RPBE run on substitutional Co on the Al site at the Σ5(310)[001] symmetric tilt grain boundary of CsCl-type NiAl, solute coverage of 1.29 nm⁻² (remark: not checked against measurements) finished: segregation energy from the same sort of site in bulk NiAl (negative if bound) at the most stable site = -0.42 eV